DFT results

When Ca2SiO4 [P21/m] is calculated with M06, the calculated lowest direct bandgap is 7.109 eV. When Si3GeC6 [Cm] (+2.4% uniaxial strain along [100], other dimensions held) is calculated with HSE, the calculated lowest direct bandgap is 1.703 eV and the median of the optical transition energies is 7.878 eV.